Simulation summary

Within r2SCAN, Sc2RuCu (space group P4/mmm) is found to have an elastic tensor component C11 of 210 GPa, an elastic tensor component C12 of 74.4 GPa, an elastic tensor component C13 of 80.5 GPa, an elastic tensor component C33 of 156 GPa, an elastic tensor component C44 of 52.1 GPa and an elastic tensor component C66 of 41.8 GPa.

Within r2SCAN, RuSi₆₄ (ruthenium silicide) (space group P4̄3m, cubic) is found to have an elastic tensor component C11 of 166 GPa, an elastic tensor component C12 of 63.3 GPa and an elastic tensor component C44 of 78.5 GPa.

La₇NiRh₄ intermetallic (space group Cm, monoclinic) was studied in r2SCAN, where its elastic tensor component C44 equals 5.7 GPa, its elastic tensor component C55 equals 15.7 GPa, its elastic tensor component C66 equals 19.5 GPa, its elastic tensor component C15 equals -2.7 GPa, its elastic tensor component C25 equals -0.3 GPa and its elastic tensor component C35 equals 1.8 GPa.

Hg₂Mo₂O₇ (mercury molybdenum oxide) (space group P1̄, triclinic) was studied in r2SCAN, where its elastic tensor component C24 equals -7.7 GPa, its elastic tensor component C25 equals -6.3 GPa, its elastic tensor component C26 equals 12.7 GPa, its elastic tensor component C34 equals -5.6 GPa, its elastic tensor component C35 equals 39.1 GPa and its elastic tensor component C36 equals -2.4 GPa.

molybdenum dioxide (MoO₂) (space group Fm3̄m, cubic) was studied in r2SCAN+U, where its elastic tensor component C11 equals 614 GPa, its elastic tensor component C12 equals 126 GPa and its elastic tensor component C44 equals 144 GPa.

Ca2Co2Ge2N (space group C2/m) was studied in r2SCAN, where its elastic tensor component C44 equals 72.5 GPa, its elastic tensor component C55 equals 48.0 GPa, its elastic tensor component C66 equals 56.8 GPa, its elastic tensor component C15 equals 0.8 GPa, its elastic tensor component C25 equals 8.0 GPa and its elastic tensor component C35 equals -16.6 GPa.

BiInSnO₆ (bismuth indium tin oxide) (space group P4₂nm, tetragonal) was studied in r2SCAN, where its elastic tensor component C11 equals 207 GPa, its elastic tensor component C12 equals 149 GPa, its elastic tensor component C13 equals 134 GPa, its elastic tensor component C33 equals 362 GPa, its elastic tensor component C44 equals 74.7 GPa and its elastic tensor component C66 equals 173 GPa.

Within r2SCAN, CeOs₄B₄ (cerium osmium boride) (space group P4₂/n, tetragonal) is found to have an elastic tensor component C16 of 23.9 GPa.

Within r2SCAN, Sr₄Pd₃Pt intermetallic (space group Pmm2, orthorhombic) is found to have an elastic tensor component C11 of 66.6 GPa, an elastic tensor component C12 of 32.2 GPa, an elastic tensor component C13 of 30.6 GPa, an elastic tensor component C22 of 71.3 GPa, an elastic tensor component C23 of 39.8 GPa and an elastic tensor component C33 of 70.6 GPa.

Hf5Rh6Au (space group Immm) was studied in r2SCAN, where its elastic tensor component C44 equals 79.1 GPa, its elastic tensor component C55 equals 54.1 GPa and its elastic tensor component C66 equals 45.9 GPa.

Within r2SCAN+rVV10, CsAu₃Se₂ (cesium gold selenide) (space group P3̄m1, trigonal) is found to have an elastic tensor component C11 of 32.0 GPa, an elastic tensor component C12 of 14.7 GPa, an elastic tensor component C13 of 15.5 GPa, an elastic tensor component C33 of 20.3 GPa, an elastic tensor component C44 of 14.4 GPa and an elastic tensor component C14 of -6.9 GPa.

Hf3Ge2 (space group P4/mbm) was studied in r2SCAN, where its elastic tensor component C11 equals 284 GPa, its elastic tensor component C12 equals 65.5 GPa, its elastic tensor component C13 equals 93.1 GPa, its elastic tensor component C33 equals 220 GPa, its elastic tensor component C44 equals 108 GPa and its elastic tensor component C66 equals 79.3 GPa.

LiCaGe (lithium calcium germanide) (space group Pnma, orthorhombic) was studied in r2SCAN, where its elastic tensor component C44 equals 39.9 GPa, its elastic tensor component C55 equals 20.5 GPa and its elastic tensor component C66 equals 23.1 GPa.

Ca₃AuGa₂ intermetallic (space group Cmmm, orthorhombic) was studied in r2SCAN (remark: elastically unstable), where its elastic tensor component C11 equals 82.9 GPa, its elastic tensor component C12 equals 19.2 GPa, its elastic tensor component C13 equals 39.8 GPa, its elastic tensor component C22 equals 83.3 GPa, its elastic tensor component C23 equals 33.0 GPa and its elastic tensor component C33 equals 66.8 GPa.

Hf7N8 (space group P-1) was studied in r2SCAN, where its elastic tensor component C24 equals 10.7 GPa, its elastic tensor component C25 equals -15.0 GPa, its elastic tensor component C26 equals -28.4 GPa, its elastic tensor component C34 equals -22.2 GPa, its elastic tensor component C35 equals -13.1 GPa and its elastic tensor component C36 equals 18.5 GPa.

Within r2SCAN, Ag₃MgF₇ (silver magnesium fluoride) (space group C2/m, monoclinic) is found to have an elastic tensor component C44 of 24.5 GPa, an elastic tensor component C55 of 20.7 GPa, an elastic tensor component C66 of 21.0 GPa, an elastic tensor component C15 of 16.6 GPa, an elastic tensor component C25 of -4.1 GPa and an elastic tensor component C35 of 1.6 GPa.

Within r2SCAN+rVV10, C4H14Br4N2Sn (space group P21/c) is found to have an elastic tensor component C11 of 27.1 GPa, an elastic tensor component C12 of 10.1 GPa, an elastic tensor component C13 of 4.9 GPa, an elastic tensor component C22 of 14.9 GPa, an elastic tensor component C23 of 6.7 GPa and an elastic tensor component C33 of 25.1 GPa.

Within r2SCAN, STPP (Na₅P₃O₁₀) (space group C2/c, monoclinic) is found to have an elastic tensor component C44 of 22.7 GPa, an elastic tensor component C55 of 22.0 GPa, an elastic tensor component C66 of 25.7 GPa, an elastic tensor component C15 of -8.9 GPa, an elastic tensor component C25 of 0.1 GPa and an elastic tensor component C35 of 8.2 GPa.

Au₄SnSb₃ (gold tin antimonide) (space group Pm3̄m, cubic) was studied in r2SCAN, where its elastic tensor component C11 equals 187 GPa, its elastic tensor component C12 equals 41.2 GPa and its elastic tensor component C44 equals 8.8 GPa.

K2Ni(CO3)2·4H2O (space group P21/c) was studied in r2SCAN+U+rVV10, where its elastic tensor component C11 equals 36.2 GPa, its elastic tensor component C12 equals 28.8 GPa, its elastic tensor component C13 equals 28.0 GPa, its elastic tensor component C22 equals 62.6 GPa, its elastic tensor component C23 equals 36.0 GPa and its elastic tensor component C33 equals 61.5 GPa.

Sr₂Mn(OH)₆ (space group P2₁/c, monoclinic) was studied in r2SCAN+U, where its elastic tensor component C11 equals 75.8 GPa, its elastic tensor component C12 equals 44.1 GPa, its elastic tensor component C13 equals 36.8 GPa, its elastic tensor component C22 equals 100 GPa, its elastic tensor component C23 equals 38.0 GPa and its elastic tensor component C33 equals 84.0 GPa.

As₃Se₂ (space group R3̄m, rhombohedral) was studied in r2SCAN+rVV10, where its elastic tensor component C11 equals 116 GPa, its elastic tensor component C12 equals 45.3 GPa, its elastic tensor component C13 equals 29.2 GPa, its elastic tensor component C33 equals 31.1 GPa, its elastic tensor component C44 equals 9.0 GPa and its elastic tensor component C14 equals -5.1 GPa.

GeVTe₃ (space group P1̄, triclinic) was studied in r2SCAN+rVV10, where its elastic tensor component C24 equals 0.5 GPa, its elastic tensor component C25 equals -4.9 GPa, its elastic tensor component C26 equals 1.0 GPa, its elastic tensor component C34 equals 0.4 GPa, its elastic tensor component C35 equals -0.1 GPa and its elastic tensor component C36 equals 3.2 GPa.

Sr2AgGa2 (space group C2/m) was studied in r2SCAN, where its elastic tensor component C44 equals 24.6 GPa, its elastic tensor component C55 equals 17.5 GPa, its elastic tensor component C66 equals 23.1 GPa, its elastic tensor component C15 equals -12.0 GPa, its elastic tensor component C25 equals -1.3 GPa and its elastic tensor component C35 equals -3.6 GPa.

Dy₂Cu₁₂Ga₅ intermetallic (space group R3̄m, rhombohedral) was studied in r2SCAN, where its elastic tensor component C11 equals 191 GPa, its elastic tensor component C12 equals 90.8 GPa, its elastic tensor component C13 equals 82.7 GPa, its elastic tensor component C33 equals 223 GPa, its elastic tensor component C44 equals 46.3 GPa and its elastic tensor component C14 equals 0.3 GPa.

Within r2SCAN, K6CuSi2O8 (space group P-1) is found to have an elastic tensor component C24 of 7.7 GPa, an elastic tensor component C25 of -3.3 GPa, an elastic tensor component C26 of -14.5 GPa, an elastic tensor component C34 of 7.8 GPa, an elastic tensor component C35 of -0.5 GPa and an elastic tensor component C36 of -0.7 GPa.

Within r2SCAN+rVV10, C₅H₆S₄ (space group C2/c, monoclinic) is found to have an elastic tensor component C11 of 13.8 GPa, an elastic tensor component C12 of 7.1 GPa, an elastic tensor component C13 of 12.2 GPa, an elastic tensor component C22 of 16.8 GPa, an elastic tensor component C23 of 5.6 GPa and an elastic tensor component C33 of 18.5 GPa.

BaCuScSe₃ (barium copper scandium selenide) (space group P2₁/m, monoclinic) was studied in r2SCAN+rVV10, where its elastic tensor component C11 equals 71.1 GPa, its elastic tensor component C12 equals 37.4 GPa, its elastic tensor component C13 equals 37.5 GPa, its elastic tensor component C22 equals 114 GPa, its elastic tensor component C23 equals 28.6 GPa and its elastic tensor component C33 equals 99.6 GPa.

Within r2SCAN, Hf₄ZnIn₂ intermetallic (space group Cmmm, orthorhombic) is found to have an elastic tensor component C44 of 62.5 GPa, an elastic tensor component C55 of 22.9 GPa and an elastic tensor component C66 of -0.2 GPa.

Ca₂MnPt₄Si₃ (calcium manganese platinum silicide) (space group P4̄m2, tetragonal) was studied in r2SCAN, where its elastic tensor component C11 equals 177 GPa, its elastic tensor component C12 equals 81.0 GPa, its elastic tensor component C13 equals 123 GPa, its elastic tensor component C33 equals 183 GPa, its elastic tensor component C44 equals 51.3 GPa and its elastic tensor component C66 equals 7.3 GPa.

Within r2SCAN, SrY2In3 (space group P4/mmm) is found to have an elastic tensor component C11 of 55.9 GPa, an elastic tensor component C12 of 45.2 GPa, an elastic tensor component C13 of 40.8 GPa, an elastic tensor component C33 of 64.5 GPa, an elastic tensor component C44 of 38.8 GPa and an elastic tensor component C66 of 42.5 GPa.

Cu₂ZrTeSeS (space group C2/m, monoclinic) was studied in r2SCAN, where its elastic tensor component C11 equals 87.6 GPa, its elastic tensor component C12 equals 31.0 GPa, its elastic tensor component C13 equals 26.1 GPa, its elastic tensor component C22 equals 103 GPa, its elastic tensor component C23 equals 26.4 GPa and its elastic tensor component C33 equals 48.6 GPa.